DFT results

When TiV2MoO6 (space group R3) (-1.2% biaxial strain in the (11-20) plane) is calculated with DFT-r2SCAN (remark: doubtful), the mean in-plane stress σ<sub>∥</sub> (positive = tensile) is -2.665 GPa.

We ran PBEsol+D3(BJ) on Sn<sub>3</sub>Pb<sub>2</sub>Si<sub>3</sub> (space group P3m1, No. 156) (+1% biaxial strain in the (10-10) plane) (remark: doubtful: the k-mesh, or the interpolation on it, may be too coarse) and found that its mean in-plane stress σ<sub>∥</sub> (positive = tensile) is 0.841 GPa.

We ran DFT-r2SCAN on Na<sub>2</sub>CuAg<sub>3</sub>Cl<sub>6</sub> (space group C2, No. 5) (-2.4% biaxial strain in the (100) plane) (remark: doubtful: the cell's symmetry or starting geometry may have kept it from a lower structure) and found that its mean in-plane stress σ<sub>∥</sub> (positive = tensile) is -0.443 GPa.

We ran DFT (LDA) on triclinic As2OSeS (space group P1, #1) (-2.4% biaxial strain in the (010) plane) (remark: doubtful: it relaxed to a cell whose proportions differ from the given one's by over 8%) and found that its mean in-plane stress σ<sub>∥</sub> (positive = tensile) is -0.783 GPa.

We ran MS0 on AuInTe<sub>2</sub> (space group P1, No. 1) (-1.6% biaxial strain in the (001) plane) and found that its mean in-plane stress σ<sub>∥</sub> (positive = tensile) is -0.478 GPa.

When NaAlSe<sub>2</sub> (space group C2/c, No. 15) (+1.6% biaxial strain in the (001) plane) is calculated with r2SCAN-L, the mean in-plane stress σ<sub>∥</sub> (positive = tensile) is 0.527 GPa.

We ran MACE-MPA-0 (machine-learned potential) on CdPbGeO4 (space group Pmc21) (+0.8% biaxial strain in the (100) plane) and found that its mean in-plane stress σ<sub>∥</sub> (positive = tensile) is 3.421 GPa.

We ran DFT-r2SCAN on wurtzite InSb (-4.5% biaxial strain in the (0001) plane, other dimensions held) and found that its mean in-plane stress σ<sub>∥</sub> (positive = tensile) is -5.956 GPa.

We ran HISS on Si<sub>5</sub>C<sub>3</sub>Ge<sub>2</sub> (space group I-4m2, No. 119) (+1.6% biaxial strain in the (001) plane) and found that its mean in-plane stress σ<sub>∥</sub> (positive = tensile) is 4.784 GPa.

When Sn<sub>3</sub>Si<sub>4</sub>C<sub>3</sub> (space group R3m, No. 160) (+3% biaxial strain in the (0001) plane) is calculated with r2SCAN+SOC, the mean in-plane stress σ<sub>∥</sub> (positive = tensile) is 5.272 GPa.

When WSe<sub>3</sub> (space group Pm-3m, No. 221) (+0.8% biaxial strain in the (001) plane) is calculated with DFT-PBEsol, the mean in-plane stress σ<sub>∥</sub> (positive = tensile) is 1.249 GPa.

We ran DFT-HSE06 on In<sub>4</sub>N<sub>2</sub>PSb (space group P3m1, No. 156) (-3% biaxial strain in the (0001) plane, other dimensions held) and found that its mean in-plane stress σ<sub>∥</sub> (positive = tensile) is -5.758 GPa.

We ran DFT-HSE06 on antiperovskite Sr3SnO (space group Pm-3m) (-1.2% biaxial strain in the (001) plane) (remark: doubtful: the result may have an error that comes from the set-up or the analysis) and found that its mean in-plane stress σ<sub>∥</sub> (positive = tensile) is -1.764 GPa.

We ran DFT-r2SCAN on SrIn<sub>2</sub>O<sub>4</sub> (space group Pnma, No. 62) (-3% biaxial strain in the (010) plane, other dimensions held) and found that its mean in-plane stress σ<sub>∥</sub> (positive = tensile) is -11.18 GPa.

We ran DFT-r2SCAN on Sr<sub>6</sub>S<sub>5</sub>Se (space group C2/m, No. 12) (+2.25% biaxial strain in the (001) plane, other dimensions held) and found that its mean in-plane stress σ<sub>∥</sub> (positive = tensile) is 2.448 GPa.

We ran DFT-r2SCAN on Sr<sub>5</sub>MgO<sub>6</sub> (space group C2/m, No. 12) (+3% biaxial strain in the (100) plane) and found that its mean in-plane stress σ<sub>∥</sub> (positive = tensile) is 5.358 GPa.